Calculated properties

At the r²SCAN+SOC level, Ta2VC3 (space group P4/mmm) shows a heat of formation of -0.65 eV per atom.
At the r²SCAN+rVV10 level, HfVPtS₆ (space group P3m1) shows a wavenumber of the lowest-lying optical phonon at the Brillouin zone centre (negative if imaginary) of -158.2 cm⁻¹.
At the DFT-LDA level, SnSb₄Te₇ (space group P-3m1) shows an isotropic shear modulus μ (Hill approximation) of 28.50 GPa, a Young's modulus E in the Hill approximation of 70.43 GPa, a c11 of 87.91 GPa, a c12 of 21.44 GPa, a c13 of 31.25 GPa and a c33 of 59.42 GPa.
At the DFT-LDA level, MgFeNi2C (space group P4/mmm) (remark: doubtful: it includes the strain energy of another functional's geometry) shows a heat of formation of -0.17 eV per atom.
At the DFT (PBEsol) level, SrTiF₆ (space group R-3m) shows an ε(0) of 20.9.
According to DFT-LDA, Ni₃S₂ (space group R32) has a heat of formation of -0.56 eV per atom. Experimentally, it has a formation enthalpy of -202.9 kJ/mol (298 K).
At the M05 level, Mg₂PbS₃ (space group P-3m1) (+2% biaxial strain in the (0001) plane) shows a calculated Eg (direct) of 3.134 eV.
According to DFT (r2SCAN), half-Heusler ZrPdSn (+1% biaxial strain in the (111) plane) has a ΔE vs. the undeformed cell of 3.164 meV/atom and an avg. in-plane stress (+ = tension) of 2.347 GPa.
According to DFT-LDA, MgZn₃Zr₄Bi₄ (space group I4mm) has a calculated bandgap of 0.00 eV.
At the hybrid DFT (HSE06) level, Sc₂NbVO₇ (space group Cm) shows a calculated bandgap of 3.03 eV.
According to DFT (r2SCAN), Ca₆PdSb₂Au₃ (space group Immm) has an atomic volume of 25.3 Å3/atom.
At the r²SCAN+SOC level, Ta2WMo (space group P4/mmm) shows an atomic volume of 16.7 Å3/atom.
According to r²SCAN+D3(BJ)-ATM, ScAlPAs (space group R3m) (-0.5% biaxial strain in the (11-20) plane) has a ΔE vs. the undeformed cell of 0.447 meV/atom and an avg. in-plane stress (+ = tension) of -0.591 GPa.
According to PET-OMat-S (machine-learned potential), Ta₂Mn (space group I4/mmm) has an atomic volume of 15.7 Å3/atom.
At the DFT (r2SCAN) level, CaMgRh₂C₂ (space group Fmmm) shows a heat of formation of 0.03 eV per atom.
According to PET-OMAD-S (machine-learned potential), Ba₂SbBr (space group R-3m) has a heat of formation of -1.56 eV per atom.
At the hybrid DFT (HSE06) level, Tl3NbO4 (space group Imm2) (at 4 GPa) shows a calculated bandgap of 2.84 eV.
At the DFT (PBEsol) level, Pd2Pt2Al (space group C2/m) shows a wavenumber of the lowest-lying optical phonon at the Brillouin zone centre (negative if imaginary) of 96.61 cm⁻¹.
According to MACE-MPA-0 (machine-learned potential), Ga₂In₂BN₅ (space group Imm2) has a heat of formation of -0.14 eV per atom.
According to hybrid DFT (HSE06), EuScZn₄ (space group Pmmm) (remark: without LO-TO splitting) has an ω_max(Γ) of 208 cm⁻¹.
According to r²SCANh+SOC, BaCaBeSb₂ (space group Cmc2₁) (at 0.5 GPa) has a calculated Eg (direct) of 0.909 eV.
At the DFT (r2SCAN) level, YGaAl₂N₄ (space group Pmm2) (+2.4% uniaxial strain along [010]) shows a calculated Eg (direct) of 2.872 eV.
According to MACE-MPA-0 (machine-learned potential), BaAg₂SnS₄ (space group I222) (-3.6% uniaxial strain along [010]) has a wavenumber of the lowest-lying optical phonon at the Brillouin zone centre (negative if imaginary) of 42.53 cm⁻¹.
According to PET-OMat-S (machine-learned potential), Mn2Fe (space group C2/c) has a compression modulus of 138 GPa.
At the BEEF-vdW level, Ta₂V₃Cu (space group R-3m) shows an atomic volume of 14.9 Å3/atom.
According to DFT (r2SCAN), Ti3InC2 (space group P63/mmc) has a volumetric mass density of 5.843 g cm⁻³, a mean nearest-neighbour distance of 2.260 Å, an a of 3.118 Å, a c of 19.07 Å and a ⟨d⟩ from the In site to its 12 NNs of 3.074 Å.
At the hybrid DFT (HSE06) level, MgZrCu₄ (space group F-43m) shows a compression modulus of 112 GPa.
According to OFR2, In₂Ga₂Al₃Sb₇ (space group R3m) (remark: doubtful: it includes the strain energy of another functional's geometry) has a heat of formation of -0.18 eV per atom.
According to PET-OMat-S (machine-learned potential), MnRhPtAu (space group Pmmm) has an atomic volume of 15.3 Å3/atom.
According to r²SCAN+D3(BJ)-ATM, Rb₄OBrI (space group I4mm) has a heat of formation of -1.66 eV per atom.
At the DFT (PBEsol) level, Ruddlesden-Popper Ba₂ZrO₄ (space group I4/mmm) (-4.5% biaxial strain in the (001) plane, other dimensions held) shows a wavenumber of the lowest-lying optical phonon at the Brillouin zone centre (negative if imaginary) of 102.6 cm⁻¹, an ε∞ (isotropic average) of 4.656, a polarization-averaged long-wavelength refractive index of 2.158 and an optical anisotropy Δn (ne − no) of 0.018.
At the PET-OMAD-S (machine-learned potential) level, Sc3Pb2 (space group R-3m) shows a compression modulus of 53 GPa.